Computed values

Crystal  Case  Functional  Remark  Result
Si_3≡Si• + SH near the HfSiO<sub>4</sub>/Si(001) interface  in the silicon layer, 0.6 Å away from interface 2 with HfSiO<sub>4</sub>, bottom (001) face  DFT (r2SCAN)  one site in one model; the site was built around H, so may be tight; a lower structure may be missing; its depth differs with its charge; not checked against measurements  passivation reaction energy (negative if exothermic) exchanging atoms with orthorhombic S8 and H2 molecules (Fermi level at mid-gap of Si) -1.61 eV; energy of the passivation reaction consuming H<sub>2</sub>S and liberating 1/2 H<sub>2</sub>, for a Fermi level in the middle of the Si gap (negative values exothermic) -1.32 eV
Si dangling bond (backed by three Si) with added SH near the interface of SiO2 on Si0.75Ge0.25(001) strained to Si  Si<sub>0.75</sub>Ge<sub>0.25</sub> side of interface 2, d = 0.8 Å  HISS  one site in one model; the site was built around H, so may be tight; a lower structure may be missing; its depth differs with its charge; not checked against measurements  passivation reaction energy (negative if exothermic) exchanging atoms with orthorhombic S8 and H2 molecules (Fermi level at mid-gap of Si0.75Ge0.25) -1.16 eV; passivation ΔE (exothermic negative) for reaction with H<sub>2</sub>S giving off 1/2 H<sub>2</sub>, Fermi level at gap center of Si<sub>0.75</sub>Ge<sub>0.25</sub> -0.67 eV